Crystal  Space group  Case  Method  Remark  Result
rubidium selenide  #225  at the lattice parameters of Rb2S  SevenNet-0 (machine-learned potential)  without LO-TO splitting  top zone-centre optical mode 96 cm-1
ScInSb2Te6  -  2D sheet  HSEsol  -  computed minimum vertical band gap 1.288 eV